Simulation summary

crystal; space group; theory; result
Cd3 In3 P3 S1 Se2; Cm; HSE06; computed band gap 1.4 eV
Ag1 Na1 Rb2 S4 Ti1; C222; PBEsol; bulk modulus 21 GPa